Calculated properties

formula  space group  functional  result
La2IrBr  R-3m  r2SCAN+rVV10  mean Bader effective charge QB of La 1.44 e; mean Bader effective charge QB of Ir -2.03 e; mean Bader effective charge QB of Br -0.85 e
Rb3NaBe2H8  P-3m1  r2SCAN  shortest Be–H distance 1.44 Å; shortest Na–H distance 2.31 Å; shortest Rb–H distance 2.83 Å